{"formula": "tetragonal CoIr (112)", "sg": "I4_1/amd", "case": "terminated by CoIr over CoIr", "xc": "r2SCAN", "surface relaxation Δz of the outer Co atoms (relative to the slab center, outward positive) [Å]": -0.05, "surface relaxation Δz of the outer Ir atoms (relative to the slab center, outward positive) [Å]": -0.03}
{"formula": "triclinic Sr2Cr3O8 (011)", "sg": "P-1", "case": "terminated by O over O and SrCr", "xc": "r2SCAN+U", "surface energy γ [J m⁻²]": 0.8}